Simulation summary

1. monoclinic AgAsS$_{2}$ (Cc, No. 9): DFT (PBE) computed smallest direct band-gap energy E$_{g}$,dir 0.81 eV; vs expt.: AgAsS2 (phase not stated): smallest direct gap = 2.14 eV (293 K, photoconductivity spectral maximum)
2. trigonal Sr$_{3}$InGeI$_{5}$ (P3m1, No. 156): HSE06 hybrid DFT computed smallest direct band-gap energy E$_{g}$,dir 0.85 eV
3. stannite-type copper zinc germanium sulfide: HSE06 hybrid DFT computed smallest direct band-gap energy E$_{g}$,dir 1.71 eV, density 4.32 g/cm^3; vs expt.: band gap = 2.25 eV (stannite, 300 K, direct), density = 4.354 g/cm³ (stannite, 300 K, X-ray)
4. trigonal KAu$_{3}$S$_{2}$ (P$\bar{3}$m1, No. 164): HSE06 hybrid DFT computed smallest direct band-gap energy E$_{g}$,dir 3.08 eV, density 6.50 g/cm^3, ΔE vs. competing phases -6 meV atom⁻¹
5. orthorhombic Cs$_{2}$Cu$_{4}$ClF$_{11}$ (Pnn2, No. 34): r2SCAN meta-GGA computed smallest direct band-gap energy E$_{g}$,dir 0.36 eV
6. tetragonal Li$_{2}$AlBS$_{4}$ (I$\bar{4}$, No. 82): r2SCAN meta-GGA computed smallest direct band-gap energy E$_{g}$,dir 3.50 eV
7. Fe3TiO6 (P1): r2SCAN+U computed smallest direct band-gap energy E$_{g}$,dir 1.17 eV
8. orthorhombic Cr$_{2}$TiVO$_{8}$ (Imm2, No. 44): r2SCAN+U computed smallest direct band-gap energy E$_{g}$,dir 0.42 eV